DFT results

silver chloride AgCl [#186] by PBEsol => E_form -0.41 eV per atom [experiment: AgCl (cubic, Fm-3m): formation enthalpy = -127 kJ/mol (298 K)]
Li-Mg-Ag compound Li2MgAg3 [#164] by PBEsol (remark: doubtful: it includes the strain energy of another functional's geometry) => E_form -0.20 eV per atom
Sr-Ag-Sn compound SrAg2Sn2 [#139] by vdW-DF2 => E_form -0.29 eV per atom
zinc-blende AlAs(110) surface, film thickness 10.0 Å by WC => theoretical smallest direct gap 1.217 eV [experiment: bulk AlAs (F-43m): smallest direct gap = 3.13 eV (Γ point)]
ordered W0.5Mo0.5GeSi(100) surface [#12], film thickness 12.0 Å by optB86b-vdW => electron work function 4.58 eV
ordered In0.5Al1.5O3 [#8], N substitutional on O (site 4 of 6), 8.33% N doping by WC => cell spin magnetic moment 1 μ_B, largest single-site spin moment (m_max) 0.499 μ_B
MgCd2SeTe2(010) surface [#8], film thickness 4.5 Å by PET-OMAD-S (machine-learned potential) => surface energy σ 0.26 J/m2
H2MnO2, sheet by RPBE => largest single-site spin moment (m_max) 4.636 μ_B